First-principles data

ωB97M-V//ωB97X-D3(BJ) run on gas-phase dissociation EtOH⁺ → CH2OH + CH3⁺, parent molecule: ethanol (remark: not checked against measurements) finished: dissociation energy at 0 K = 3.24 eV
ωB97M-V//ωB97X-D3(BJ) run on dissociation of IrHCl2⁻ into IrCl2 and H⁻ in the gas phase (remark: not checked against measurements) finished: dissociation energy at 0 K = 4.85 eV
ωB97M-V//ωB97X-D3(BJ) run on the gas-phase dissociation Mo(CO)3⁻ → Mo(CO)2⁻ + CO (remark: not checked against measurements) finished: dissociation energy at 0 K = 2.35 eV
ωB97M-V//ωB97X-D3(BJ) run on the gas-phase dissociation IrOBr3⁺ → IrBr3 + O⁺ (remark: not checked against measurements) finished: dissociation energy at 0 K = 7.91 eV
ωB97M-V//ωB97X-D3(BJ) run on bond cleavage in gaseous MoCl5(NCO)⁻ yielding MoCl4(NCO)⁻ and a neutral Cl atom (remark: not checked against measurements; far from the other functionals) finished: dissociation energy at 0 K = 1.75 eV
ωB97M-V//ωB97X-D3(BJ) run on gas-phase dissociation Hf(OtBu)3⁺ → Hf(OtBu)2⁺ + OtBu (remark: not checked against measurements) finished: dissociation energy at 0 K = 5.33 eV
ωB97M-V//ωB97X-D3(BJ) run on dissociation of PtCl2(CO)2⁻ into PtCl(CO)2 and Cl⁻ in the gas phase (remark: not checked against measurements) finished: dissociation energy at 0 K = 1.52 eV
ωB97M-V//ωB97X-D3(BJ) run on gas-phase dissociation AsMe2(iPr)⁺ → AsMe2⁺ + iPr (remark: not checked against measurements) finished: dissociation energy at 0 K = 2.52 eV